| compound | space group | functional | formation energy [eV per atom] |
|---|---|---|---|
| CoTcCl$_{6}$ | C2/c, monoclinic | r2SCAN+U | -1.0 |